Computed values

AlN, (Mg_Al + Vac_N) complex, Q = -1, S = 1/2, point group ~Cs
functional: r2SCAN on HSE06 geometries
total aluminum spin population: 0.66 electrons
total magnesium spin population: 0.06 electrons
total nitrogen spin population: 0.28 electrons